Simulation summary

At the r²SCAN level, Al2O7Zn4 (P6_3/mmc) shows an E_f of -2.21 eV atom⁻¹. At the r²SCAN level, CNTi2 (R-3m) shows a r2SCAN Fermi-surface spread of the superconducting gap Δk, including any spin-orbit correction of 56 %, a London magnetic penetration depth of the defect-free crystal (r2SCAN plus any SOC correction) of 38 nm, a clean-limit coherence length (r2SCAN, with any SOC correction) of 320 nm, a λep⟨(ħω)²⟩ in r²SCAN, including any correction for spin–orbit coupling of 1208 meV² and an ω_log (r2SCAN, with any SOC correction) of 42.9 meV. At the r2SCANh level, ordered Hf0.875Ti0.125O2 (P1) shows an electronic dielectric constant of 4.69, a lowest zone-center optical phonon frequency of 98 cm⁻¹ and a highest Γ-point phonon frequency including LO–TO splitting of 814 cm⁻¹. According to HSEsol, orthorhombic AsZn has an E_f of -0.21 eV atom⁻¹. According to PBEsol, InN4Nb3 (Pm-3m) (wavelength: 633, thickness: 10) has a smallest principal plasma frequency ħω_p of 7.34 eV, a second-largest principal plasma energy ħω_p as a fraction of the largest of 1, an optical reflectivity at a wavelength of 633 nm of 88 %, a plasmonic quality factor −ε1/ε2 at 633 nm of 3.91, a CIELAB L* of 89 and an a* (+ red, − green) of 0.00. According to B3LYP, CaBeSn2P4 (I-4) has a magnetic moment of 0.00 μ_B/atom. At the PBEsol level, GaSi3Sr4 (Pmm2) shows a magnetic moment of 0.00 μ_B/atom. According to derived from AMSET without the carriers' screening of phonons (r2SCAN's bands fitted to HSE06's, with spin-orbit coupling), and from the phonons' Boltzmann equation (r2SCAN+rVV10), CdInSbTe (R3m) has a p-type zT_max at 600 K with κ_lat extrapolated from 300 K of 0.319. According to r2SCAN+U, a (11-20) slab of hexagonal FeInO3 (P6_3/mmc) has a surface energy of 1.39 J m⁻². At the r2SCAN+rVV10 level, ZnSc2O4 (Fd-3m) shows a bulk modulus B of 169 GPa. According to PBEsol, Ti6Si2B (P-62m) has an electron-phonon resistivity at 300 K along the direction of highest conductivity of 13.78 μΩ-cm, a resistivity anisotropy ρ_max/ρ_min of 4.88, a resistivity due to phonon scattering at 77 K, calculated with Ziman's formula of 2.56 μΩ-cm, a phonon-limited TCR at 300 K of 0.410 % per K, a τ_Drude(300 K) of 19.8 fs and a plasma frequency (PBEsol) of 2.90 eV. At the Boltzmann equation in r2SCAN level, Cd2SnSiP4 (I-4) (temperature: 300) shows a r2SCAN direction-averaged lattice thermal conductivity κL at 300 K of 12.06 W m-1 K-1, a smallest eigenvalue of the κL tensor at 300 K (r2SCAN-BTE) of 10.99 W m-1 K-1, a max-to-min anisotropy ratio of the phonon thermal conductivity at 300 K from r²SCAN BTE calculations of 1.15, a mean fractional phonon linewidth at T = 300 K from r²SCAN Boltzmann transport calculations of 1.00 % and a proportion of κL due to wave-like phonon tunnelling at 300 K (Boltzmann equation, r2SCAN) of 0.47 %.